Calculated properties

amorphous In-Ga-Zn oxide (In:Ga:Zn = 2:1:1), In atom (neighbours O at 2.12, 2.15, 2.19, 2.21 and 2.38 Å; nearest metal In at 3.13 Å; 2.16 Å from the defect) at an O vacancy holding one H (charge 0; as H on metal; the missing O was bonded to 2 In and 1 Ga; nearest metals In at 1.7 Å, Ga at 2.0 Å, In at 2.2 Å, Zn at 3.8 Å and In at 3.9 Å) by HSE06 on r2SCAN geometries (remark: not checked against measurements; a learned potential made the glass; it may ionize in a larger cell; this method's Ga and In couplings were 30 to 70% too small in two measured radicals; the isotropic part lacks core polarization; this form is never the stable one in HSE06) -> isotropic part of the ¹¹⁵In hyperfine tensor 1958 MHz, ¹¹⁵In hyperfine interaction along the principal axis of weakest coupling 1903 MHz, middle eigenvalue of the In-115 hyperfine matrix (ordered by magnitude) 1904 MHz, principal value of A(¹¹⁵In) with the largest magnitude 2067 MHz
amorphous InGaZnO4 of low density (4.75 g/cm³), In atom (neighbours O at 2.10, 2.11 and 2.19 Å; nearest metal Ga at 3.35 Å; 2.1 Å from the defect) with the most spin in its sphere at an O vacancy holding one H (charge 0; as H on metal; the missing O was bonded to 2 In and 1 Zn; nearest metals In at 2.1 Å, Zn at 2.2 Å, In at 2.4 Å, Ga at 3.1 Å and Ga at 3.8 Å) by r²SCAN (remark: not checked against measurements; a learned potential made the glass; it may ionize in a larger cell; this method's Ga and In couplings were 30 to 70% too small in two measured radicals; the isotropic part lacks core polarization; this form is never the stable one in HSE06) -> isotropic part of the ¹¹⁵In hyperfine tensor 6863 MHz, ¹¹⁵In hyperfine interaction along the principal axis of weakest coupling 6785 MHz, middle eigenvalue of the In-115 hyperfine matrix (ordered by magnitude) 6788 MHz, principal value of A(¹¹⁵In) with the largest magnitude 7017 MHz